Ca2TiRuO6 in P21/c by r2SCAN => calculated band gap 0.00 eV
YMnIn in #74 by r2SCAN => calculated band gap 0.00 eV
YBeAl in #194 by r2SCAN => calculated band gap 0.00 eV
ZrPtGe in #62 by HSE06 => calculated band gap 0.00 eV
Sr3Ru2O7 in I4/mmm by r2SCAN => calculated band gap 0.00 eV
KBrO3 in R3m by r2SCAN => calculated band gap 4.20 eV
Rb2KYBr6 in #14 by HSE06 => calculated band gap 5.37 eV
Ba5Lu2Hf5O18 in #4 by HSE06 => calculated band gap 5.06 eV
PdCl3 (palladium trichloride) in #167 by HSE06 => calculated band gap 0.57 eV
AgAuF4 (silver tetrafluoroaurate) in #71 by HSE06 => calculated band gap 3.21 eV
Ra2TiO4 in #12 by HSE06 => calculated band gap 4.98 eV
1T-LiTiS2 in P-3m1 by HSE06 => calculated band gap 0.88 eV
RbLiMnO2 in #38 by PBEsol => calculated band gap 0.57 eV
CeAuGa in Imm2 by r2SCAN => calculated band gap 0.00 eV
Zr5Os3 in #193 by r2SCAN => calculated band gap 0.00 eV
villiaumite (sodium fluoride) by DD-r2SCANH => calculated band gap 13.16 eV [lab value: band gap = 12.0 eV (298 K, approximate value)]